First-principles data

- Zr4Cu4HgGe (Cmmm): GGA-PBEsol DOS near EF (about ±0.2 eV) 0.777 states/eV per atom
- 4H-Ag, +6.75% shear strain between [1-100] and [0001]: PW91 DOS near EF (about ±0.2 eV) 0.274 states/eV per atom
- Ga4NPAs2 (R3m): GGA-PBEsol DOS near EF (about ±0.2 eV) 0.075 states/eV per atom
- Pb2HfNbO6 (P4/mmm), at 5 GPa: DFT-LDA DOS near EF (about ±0.2 eV) 0.370 states/eV per atom
- InBAsP (Pmm2): GGA-PBEsol DOS near EF (about ±0.2 eV) 0.264 states/eV per atom, G_Hill 26.61 GPa, VRH Young's modulus 72.54 GPa
- TaVN2 (Pmm2): GGA-PBEsol DOS near EF (about ±0.2 eV) 0.099 states/eV per atom
- ordered Si0.5Ge0.5 (P63/mmc): GGA-PBEsol DOS near EF (about ±0.2 eV) 0.363 states/eV per atom, average Fermi velocity 11.15 10⁵ m/s, G_Hill 28.06 GPa, VRH Young's modulus 75.48 GPa, total energy with respect to the P3m1 structure 255.5 meV per atom
- ordered Ta0.25Nb0.75C (Pmmm), -1.5% uniaxial strain along [001]: GGA-PBE DOS near EF (about ±0.2 eV) 0.351 states/eV per atom
- Ti2AlC MAX phase (P63/mmc): r2SCAN meta-GGA DOS near EF (about ±0.2 eV) 0.316 states/eV per atom
- HfZr2Se6 (P-3m1): GGA-PBE (remark: doubtful) DOS near EF (about ±0.2 eV) 0.252 states/eV per atom
- TiMo3CN3 (P3m1), +2.25% shear strain between [1-100] and [0001]: DFT-LDA DOS near EF (about ±0.2 eV) 0.304 states/eV per atom, E(ε) − E(0) 4.054 meV per atom, σ_shear 5.896 GPa
- beta-Zr (Im-3m), at 0.5 GPa: rSCAN DOS near EF (about ±0.2 eV) 1.734 states/eV per atom, average Fermi velocity 4.156 10⁵ m/s